Crystal & Symmetry & System & Functional & Remark & Result \\
\hline
A-lanthana & - & La-site Si, charge 0, spin 1/2, about Cs symmetry, nucleus: La with 7 O at 2.39 to 2.85 Å, with the most spin, mean of 2 alike & PBEsol on HSE06 geometries & this charge is never the stable one; probably depends on the cell's size & integrated spin magnetization in the atom's Voronoi volume 0.120 electrons \\
HfZrO4 & Pc & N on O's site next to Sc on Hf's site, polar orthorhombic phase, Hf and Zr in alternate (001) planes, charge +3, spin 1/2, on the O site with 2 Hf and 1 Zr at a mean 2.11 Å, about C1 symmetry, nucleus: Sc with 6 O at 1.96 to 2.25 Å and 1 N at 2.29 Å, part of the defect, 2.29 Å from the atom with the most spin & PBEsol on HSE06 geometries & - & integrated spin magnetization in the atom's Voronoi volume 0.024 electrons \\
monoclinic hafnia & No. 14 & Hf-site Sn next to Hf-site Ti, charge +1, spin 1/2, about C1 symmetry, nucleus: Hf with 7 O at 2.03 to 2.23 Å, 2.23 Å from the atom with the most spin & DD-PBE0 on HSE06 geometries & - & integrated spin magnetization in the atom's Voronoi volume -0.010 electrons \\
silicon-I & - & Ga at a substitutional site next to an interstitial Cr atom, charge 0, spin 5/2, about C3v symmetry, nucleus: Si with 4 Si at 2.35 to 2.42 Å and 1 Cr at 2.76 Å, 2.76 Å from the atom with the most spin, mean of 3 alike & HSE06 & - & integrated spin magnetization in the atom's Voronoi volume 0.053 electrons; site-projected net spin of s character (PAW sphere) -0.001 electrons; p-orbital spin population in the atom's PAW sphere 0.006 electrons; d-projected spin magnetization within the atom's PAW sphere 0.005 electrons \\
MgO & Fm-3m & N on O's site next to Ti on Mg's site, charge 0, spin 1/2, about C4v symmetry, nucleus: Ti with 1 N at 1.89 Å and 5 O at 2.13 to 2.20 Å, part of the defect and with the most spin & HSE06 & - & integrated spin magnetization in the atom's Voronoi volume 0.902 electrons; site-projected net spin of s character (PAW sphere) 0.005 electrons; p-orbital spin population in the atom's PAW sphere 0.006 electrons; d-projected spin magnetization within the atom's PAW sphere 0.868 electrons \\
sinoite (disilicon dinitride oxide) & - & Si-site P next to Si-site P, charge -1, spin 1/2, about C1 symmetry, nucleus: Si with 1 O at 1.63 Å and 3 N at 1.70 to 1.74 Å, 3.8 Å from the atom with the most spin & PBEsol on HSE06 geometries & this charge is never the stable one & integrated spin magnetization in the atom's Voronoi volume 0.002 electrons \\
diamond-cubic germanium & - & single vacancy next to an interstitial F atom, at the measured lattice, charge 0, spin 1/2, about Cs symmetry, nucleus: Ge with 4 Ge at 2.45 Å, 6.15 Å from the atom with the most spin & DD-PBE0 on HSE06 geometries & sensitive to the k-mesh & integrated spin magnetization in the atom's Voronoi volume 0.025 electrons \\
cubic gallium(III) arsenide & - & Ga-site Si next to a vacant As site, charge +1, spin 1/2, about Cs symmetry, nucleus: Ga with 4 As at 2.44 to 2.49 Å, 4.04 Å from the atom with the most spin & DD-PBE0 on HSE06 geometries & this charge is never the stable one & integrated spin magnetization in the atom's Voronoi volume 0.025 electrons \\
anatase (titania) & - & O-site F next to O-site N, charge +1, spin 1/2, about Cs symmetry, nucleus: F with 3 Ti at 2.05 to 2.26 Å, part of the defect, 2.54 Å from the atom with the most spin & r2SCAN on HSE06 geometries & this charge is never the stable one & integrated spin magnetization in the atom's Voronoi volume 0.002 electrons \\
4H-silicon carbide & - & C-site S next to Si-site vanadium, 4H polytype, charge 0, spin 3/2, on the quasi-cubic site of C and the quasi-cubic site of Si, about Cs symmetry, nucleus: V with 4 C at 2.02 to 2.49 Å and 1 S at 2.30 Å, part of the defect and with the most spin & PBEsol on HSE06 geometries & - & integrated spin magnetization in the atom's Voronoi volume 1.883 electrons \\
w-aluminum nitride & - & Al-site Hf next to an interstitial H atom, charge -1, spin 1/2, about C1 symmetry, nucleus: Hf with 1 H at 1.86 Å and 4 N at 2.03 to 2.15 Å, part of the defect and with the most spin & DD-PBE0 on HSE06 geometries & - & integrated spin magnetization in the atom's Voronoi volume 0.312 electrons \\
cassiterite (stannic oxide) & - & Sn-site Co, charge -1, spin 2, about D2h symmetry, nucleus: Sn with 6 O at 2.04 to 2.09 Å, 3.15 Å from the atom with the most spin, mean of 2 alike & DD-PBE0 on HSE06 geometries & - & integrated spin magnetization in the atom's Voronoi volume 0.000 electrons \\
α-quartz SiO2 & P3221 & S on O's site next to a vacancy of O, charge +1, spin 1/2, about C1 symmetry, nucleus: S with 2 Si at 2.10 Å, part of the defect, 2.1 Å from the atom with the most spin & PBEsol on HSE06 geometries & this charge is never the stable one & integrated spin magnetization in the atom's Voronoi volume 0.109 electrons \\
zinc blende Si$_{0.5}$Ge$_{0.5}$ & No. 216 & Si-site Pd, an ordered alloy, charge -1, spin 1/2, about C1 symmetry, nucleus: Si with 4 Ge at 2.40 to 2.41 Å, 3.79 Å from the atom with the most spin & PBEsol on HSE06 geometries & not the lowest state that a search found; the ground state is unsure; sensitive to the k-mesh & integrated spin magnetization in the atom's Voronoi volume 0.028 electrons \\
zircon-type hafnium orthosilicate & - & O-site N next to Hf-site Ti, charge 0, spin 1/2, about Cs symmetry, nucleus: Si with 3 O at 1.62 to 1.63 Å and 1 N at 1.73 Å, 1.73 Å from the atom with the most spin & PBEsol on HSE06 geometries & - & integrated spin magnetization in the atom's Voronoi volume 0.014 electrons \\
wurtzite gallium(III) nitride & No. 186 & N-site F next to Ga-site In, charge +1, spin 1/2, about Cs symmetry, nucleus: Ga with 4 N at 1.93 to 1.95 Å, 3.26 Å from the atom with the most spin, mean of 2 alike & HSE06 & this charge is never the stable one & integrated spin magnetization in the atom's Voronoi volume 0.005 electrons; site-projected net spin of s character (PAW sphere) 0.002 electrons; p-orbital spin population in the atom's PAW sphere 0.002 electrons; d-projected spin magnetization within the atom's PAW sphere 0.002 electrons \\
m-zirconium dioxide & - & Zr-site Mn, charge 0, spin 3/2, about C1 symmetry, nucleus: Mn with 6 O at 1.84 to 2.16 Å, part of the defect and with the most spin & HSE06 & - & integrated spin magnetization in the atom's Voronoi volume 3.089 electrons; site-projected net spin of s character (PAW sphere) 0.019 electrons; p-orbital spin population in the atom's PAW sphere 0.027 electrons; d-projected spin magnetization within the atom's PAW sphere 3.034 electrons \\
IGZO & No. 10 & Ga-site Co, Ga and Zn ordered in rows, charge -1, spin 3/2, about Cs symmetry, nucleus: Zn with 4 O at 1.94 to 2.01 Å, 3.31 Å from the atom with the most spin, mean of 2 alike & r2SCAN on HSE06 geometries & - & integrated spin magnetization in the atom's Voronoi volume 0.004 electrons \\
corundum (aluminum oxide) & - & Al-site Zn next to an interstitial H atom, charge +1, spin 1/2, about C1 symmetry, nucleus: Al with 6 O at 1.84 to 1.95 Å, 1.93 Å from the atom with the most spin & DD-PBE0 on HSE06 geometries & - & integrated spin magnetization in the atom's Voronoi volume -0.005 electrons \\
diamond (carbon) & - & Ge at a substitutional site next to a C interstitial, charge +1, spin 1/2, about C1 symmetry, nucleus: C with 4 C at 1.50 to 1.56 Å, 2.28 Å from the atom with the most spin & r2SCAN on HSE06 geometries & - & integrated spin magnetization in the atom's Voronoi volume 0.039 electrons \\